Simulation summary

formula  theory  remark  result
bilayer LaBr2  r2SCAN+rVV10  this method failed a lab check: normal stiffness  normal stiffness 37.8 GPa/nm
Hf₃Se₂ bilayer  r2SCAN+rVV10  -  normal stiffness 63.2 GPa/nm; shear-mode force constant per unit area 47.5 GPa/nm; vertical gap between the layers' outermost atomic centres 2.72 Å
AgInP₂Se₆ bilayer  r2SCAN+rVV10  -  normal stiffness 43.6 GPa/nm; shear-mode force constant per unit area 16.9 GPa/nm; vertical gap between the layers' outermost atomic centres 3.19 Å
LaHBr₂ bilayer  r2SCAN+rVV10  this method failed a lab check: normal stiffness  normal stiffness 37.8 GPa/nm
Na₂Hf(OH)₆ bilayer  r2SCAN+rVV10  this method failed a lab check: normal stiffness  normal stiffness 150 GPa/nm
PbF₄ bilayer  r2SCAN+rVV10  this method failed a lab check: normal stiffness  normal stiffness 108 GPa/nm
bilayer NbCoTe2  r2SCAN+rVV10  -  normal stiffness 54.6 GPa/nm; shear-mode force constant per unit area 13.3 GPa/nm; vertical gap between the layers' outermost atomic centres 2.74 Å
ZrTe₃ bilayer  r2SCAN+rVV10  -  normal stiffness 53.7 GPa/nm; shear-mode force constant per unit area 13.7 GPa/nm; vertical gap between the layers' outermost atomic centres 3.31 Å
bilayer Nb2PdS6  r2SCAN+rVV10  -  normal stiffness 65.4 GPa/nm; shear-mode force constant per unit area 25.8 GPa/nm; vertical gap between the layers' outermost atomic centres 2.25 Å
Mg(OH)₂ bilayer  r2SCAN+rVV10  this method failed a lab check: normal stiffness  normal stiffness 172 GPa/nm
bilayer Pd5AlI2  r2SCAN+rVV10  this method failed a lab check: normal stiffness  normal stiffness 47.8 GPa/nm
double-layer As (group no. 64)  r2SCAN+rVV10  this method failed a lab check: normal stiffness  normal stiffness 88.7 GPa/nm
Bi₂Te₂S bilayer  r2SCAN+rVV10  -  normal stiffness 34.7 GPa/nm; shear-mode force constant per unit area 14.2 GPa/nm; vertical gap between the layers' outermost atomic centres 3.16 Å
Sr₂CuO₂Br₂ bilayer  r2SCAN+rVV10  this method failed a lab check: normal stiffness  normal stiffness 37.1 GPa/nm
HfNCl bilayer  r2SCAN+rVV10  this method failed a lab check: normal stiffness  normal stiffness 49.9 GPa/nm
MnSe₂ bilayer  r2SCAN+rVV10  -  normal stiffness 49.1 GPa/nm; shear-mode force constant per unit area 15.0 GPa/nm; vertical gap between the layers' outermost atomic centres 3.11 Å
GeTe bilayer  r2SCAN+rVV10  this method failed a lab check: normal stiffness  normal stiffness 48.8 GPa/nm
PtTe₂ bilayer  r2SCAN+rVV10  -  normal stiffness 91.4 GPa/nm; shear-mode force constant per unit area 64.1 GPa/nm; vertical gap between the layers' outermost atomic centres 2.61 Å
InGeTe bilayer  r2SCAN+rVV10  -  normal stiffness 35.5 GPa/nm; shear-mode force constant per unit area 11.1 GPa/nm; vertical gap between the layers' outermost atomic centres 3.41 Å
bilayer AlOCl  r2SCAN+rVV10  this method failed a lab check: normal stiffness  normal stiffness 47.6 GPa/nm
Sb₂Te₂Se bilayer  r2SCAN+rVV10  -  normal stiffness 36.8 GPa/nm; shear-mode force constant per unit area 15.7 GPa/nm; vertical gap between the layers' outermost atomic centres 3.12 Å
bilayer VS2  r2SCAN+rVV10  -  normal stiffness 65.0 GPa/nm; shear-mode force constant per unit area 17.6 GPa/nm; vertical gap between the layers' outermost atomic centres 3.15 Å